DFT results

At the r2SCAN meta-GGA level, MnRh3H4 (space group Pm-3m) shows a CIELAB lightness L* of 80, a CIELAB a* of 0.00, a yellowness (b*) of 0.00 and a CIELAB chroma C* of 0.00.